Y10Sn3As3 (yttrium tin arsenide) (P-62m) / r2SCAN / shortest Y–As distance 2.94 Å / shortest Y–Sn distance 3.00 Å / Y–Y nearest-neighbor distance 3.09 Å
intermetallic Na3Au2Sn4 (C2/m) / r2SCAN / shortest Au–Sn distance 2.73 Å / shortest Na–Au distance 3.06 Å / shortest Na–Sn distance 3.18 Å
Ca2ErUO6 (calcium erbium uranium oxide) (R3) / r2SCAN+U / shortest U–O distance 2.15 Å / shortest Er–O distance 2.21 Å / shortest Ca–O distance 2.32 Å
CoZnSb6 (cobalt zinc antimonide) (C2/m), 121Sb Mössbauer parameters / r2SCAN+rVV10 / mean IS (vs. InSb) -1.38 mm/s